First-principles data

formula	symmetry	system	theory	remark	net spin on the atom (in its Voronoi cell) [electrons]
diamond cubic Si	Fd-3m	Au on Si's site next to interstitial H, charge 0, spin 1, about Cs symmetry, nucleus: Si with 1 H at 1.69 Å, 3 Si at 2.33 to 2.35 Å and 1 Au at 2.55 Å, 2.55 Å from the atom with the most spin	PBEsol on HSE06 geometries	the ground state is unsure	0.086